Calculated properties

Q: What does transition-state theory on ωB97M-V//r2SCAN+rVV10 give for Mo(CO)6 adsorbed on a-InGaZnO4 with a surface OH coverage of 6.9 per nm² (1.16 nm² slab cell, gas phase at 10 Pa) (remark: not checked against measurements; one patch of a glass that a learned potential made; the slab has a lower form)?
A: The log10(equilibrium coverage) of the molecularly adsorbed species at 250 °C, as a fraction of sites and with reactions neglected is -6.5.

Task: estimate the transition-state theory on optB88-vdW//r2SCAN+rVV10 result for RuO4 adsorbed on a full inhibitor layer of aniline (bound by aniline → C6H6N* + ½ H2; 5.4 per nm²), less one molecule per cell, on bare (111) face of copper (1.48 nm² slab cell, gas phase at 10 Pa) (remark: not checked against measurements; it binds more strongly between the inhibitors; the adsorbed precursor is ionized, so this holds only at about one per cell; with estimated vibrations).
Answer: log10(equilibrium coverage) of the molecularly adsorbed species at 250 °C, as a fraction of sites and with reactions neglected -5.5

Task: estimate the transition-state theory on r2SCAN+rVV10 result for tetrakis(dimethylamido)molybdenum adsorbed on bare W(110) (1.13 nm² cell, gas at 10 Pa) (remark: a lower, reacted state exists; the adsorbed molecule has a nearly broken bond).
Answer: log10(equilibrium coverage) of the molecularly adsorbed species at 250 °C, as a fraction of sites and with reactions neglected 0.0

Q: What does transition-state theory on ωB97M-V//r2SCAN+rVV10 give for tetrakis(ethylmethylamido)hafnium adsorbed on methylated amorphous SiO2 (a model of SiOCH), with 2.8 Si-CH3 and 1.4 OH per nm² (1.45 nm² cell, gas at 10 Pa) (remark: not checked against measurements; one patch of a glass that a learned potential made; the slab may have a lower form)?
A: The log10(equilibrium coverage) of the molecularly adsorbed species at 250 °C, as a fraction of sites and with reactions neglected is -6.4.

Q: What does transition-state theory on r2SCAN+rVV10 give for MoO2Cl2 adsorbed on a full inhibitor layer of butanethiol (bound by BuSH → C4H9S* + H*; 5.1 per nm²), less one molecule per cell, on clean C54-TiSi2(001) (1.57 nm² slab cell, gas phase at 10 Pa) (remark: not checked against measurements; the slab has a lower form; with estimated vibrations)?
A: The log10(equilibrium coverage) of the molecularly adsorbed species at 400 °C, as a fraction of sites and with reactions neglected is 0.0.

Q: What does transition-state theory on r2SCAN+rVV10 give for tricarbonyl(1,3-cyclohexadiene)ruthenium adsorbed on TiN(111) terminated by a full O overlayer where the next N plane would sit, with one H per three O (0.93 nm² slab cell, gas phase at 10 Pa) (remark: not checked against measurements)?
A: The log10(equilibrium coverage) of the molecularly adsorbed species at 250 °C, as a fraction of sites and with reactions neglected is -6.5.

Q: What does transition-state theory on r2SCAN+rVV10 give for HfI4 adsorbed on a full inhibitor layer of acetic acid (bound by AcOH → C2H3O2* + ½ H2; 7.6 per nm²), less one molecule per cell, on bare (0001) face of ruthenium (1.57 nm² slab cell, gas phase at 10 Pa) (remark: not checked against measurements; with estimated vibrations)?
A: The log10(equilibrium coverage) of the molecularly adsorbed species at 250 °C, as a fraction of sites and with reactions neglected is -10.5.

Q: What does transition-state theory on optB88-vdW//r2SCAN+rVV10 give for tetrakis(ethylmethylamido)hafnium adsorbed on a full inhibitor layer of acetic acid (bound by AcOH + NH2* → C2H3O2* + NH3; 4.3 per nm²), less one molecule per cell, on a-Si3N4 surface bearing 4.3 NH2 groups and 4.3 NH groups per nm² (1.16 nm² slab cell, gas phase at 10 Pa) (remark: not checked against measurements; crowded by its periodic images; one patch of a glass that a learned potential made; the slab has a lower form; with estimated vibrations)?
A: The log10(equilibrium coverage) of the molecularly adsorbed species at 250 °C, as a fraction of sites and with reactions neglected is -4.8.

Task: estimate the transition-state theory on ωB97M-V//r2SCAN+rVV10 result for (cyclopentadienyl)tris(dimethylamido)hafnium adsorbed on AlN(0001) with 0.75 ML NH2 + 0.25 ML NH3 on the surface Al atoms (1.00 nm² slab cell, gas phase at 10 Pa) (remark: not checked against measurements; the polar slab has an unscreened field).
Answer: log10(equilibrium coverage) of the molecularly adsorbed species at 250 °C, as a fraction of sites and with reactions neglected -7.4

Task: estimate the transition-state theory on optB88-vdW//r2SCAN+rVV10 result for Mo(C6H6)2 adsorbed on a full inhibitor layer of aniline (bound by aniline + OH* → C6H6N* + H2O; 4.5 per nm²) on a-Al2O3 with a surface OH coverage of 7.2 per nm² (1.11 nm² slab cell, gas phase at 10 Pa) (remark: not checked against measurements; a structure isn't fully relaxed; one patch of a glass that a learned potential made; the slab has a lower form; with estimated vibrations).
Answer: log10(equilibrium coverage) of the molecularly adsorbed species at 250 °C, as a fraction of sites and with reactions neglected -6.4

Task: estimate the transition-state theory on r2SCAN+rVV10 result for Mo(C6H6)2 adsorbed on a full inhibitor layer of acetylacetone (enol) (bound by Hacac → C5H7O2* + ½ H2; 3.3 per nm²) on bare (110) face of molybdenum (1.54 nm² slab cell, gas phase at 10 Pa) (remark: not checked against measurements; a structure isn't fully relaxed; with estimated vibrations).
Answer: log10(equilibrium coverage) of the molecularly adsorbed species at 250 °C, as a fraction of sites and with reactions neglected -7.9

Task: estimate the transition-state theory on HSE06-D3(BJ)//r2SCAN+rVV10 result for B2H6 adsorbed on Ge(100)-p(2×2) (bare surface, buckled dimers) (1.28 nm² slab cell, gas phase at 10 Pa) (remark: not checked against measurements).
Answer: log10(equilibrium coverage) of the molecularly adsorbed species at 250 °C, as a fraction of sites and with reactions neglected -6.5